First-principles data

NaSi$_2$N$_3$ in #36, Cd at the Na position, x_Cd = 16.7% by vdW-DF-C09 (remark: doubtful: the moment doesn't fit the electron count, so bands are partly filled on this k-mesh) => net spin magnetization integrated over the cell 0.614 Bohr magnetons, largest atomic spin magnetic moment 0.258 Bohr magnetons
W$_2$Mo$_3$S$_3$Se$_7$ in #8, neutral vacant W site (next to 2 S and 4 Se), 30-atom simulation cell by rVV10 (remark: doubtful: it relaxed to a cell whose proportions differ from the given one's by over 8%) => calculated occupied-unoccupied gap 0.049 eV
Sn2GeSiO8 in Cmmm, Bi substituting for Sn, 1 in 4 by RPBE => calculated widest DOS gap near the Fermi level E$_F$ 0.624 eV, calculated occupied-unoccupied gap 0.000 eV
MgZn2Te3 in P3m1, (11-20) surface, 8.9 Å film by DFT (PBEsol) => VBM depth below vacuum 5.5 eV
Mg2AsCl in R-3m by DFT (r2SCAN) => calculated bandgap 1.2 eV
B2PSb in P3m1, (11-20) surface, 3.5 Å film by DFT (r2SCAN) => VBM depth below vacuum 5.3 eV
Al$_4$Se$_3$S in #156, neutral Se antisite on the S site, 32-atom simulation cell by HSE06@PBE => calculated widest DOS gap near the Fermi level E$_F$ 1.823 eV, calculated occupied-unoccupied gap 1.823 eV
Hf$_2$Zr$_3$Pb in #187, neutral Zr interstitial, supercell size: 24 atoms, reference: pure elements by DFT (PBE) (remark: doubtful: it includes the strain energy of another functional's geometry) => E$_{form}$ 5.0 eV
Fe$_2$Co$_3$Ag$_3$ in #99 by DFT (r2SCAN) => N(E) within ~0.4 eV of E$_F$ 0.651 states/eV per atom, spin polarization P close to the Fermi level -63.67 %, largest atomic spin magnetic moment 3.123 Bohr magnetons
HfTiO$_4$ in #31, (100) surface, t$_{film}$ = 3.9 Å by DFT (PBE) => E$_{surf}$ 0.4 J/m^2
Mg$_3$NiF$_8$ in #10 by MS2 => calculated occupied-unoccupied gap 3.435 eV
alpha-Ti in #194, (0001) surface, t$_{film}$ = 11.5 Å by DFT (PBE) => E$_{surf}$ 2.0 J/m^2; vs expt.: Ti (P63/mmc): mean surface energy = 1.7 J/m²